Computed values

According to r²SCAN0, a neutral native aluminum interstitial in Ga4Al3As7 [Imm2] (28-atom supercell) (remark: doubtful: the moment doesn't fit the electron count, so bands are partly filled on this k-mesh) has a theoretical E_LUMO − E_HOMO of 0.000 eV, a net μ_spin per cell of 1.5 Bohr magnetons and a maximum spin magnetic moment on a single atom of 0.299 Bohr magnetons. At the DFT-PBEsol level, the (10-11) facet of Sc2Hf2Zr [R-3m] (8.2-Å-thick slab) shows a work function Φ of 3.62 eV.